Simulation summary

## TaCoTe2 (tantalum cobalt telluride) (P21/c)
HSEsol results
calculated band gap: 0.00 eV